Computed values

hexagonal zirconium (Zr) in P6₃/mmc, hexagonal, Zn interstitial migration by DFT (r2SCAN) (remark: this method missed its lab check; a lower path may be missing) → highest transition-state energy, with the substitutional dopant as the zero of energy 2.07 eV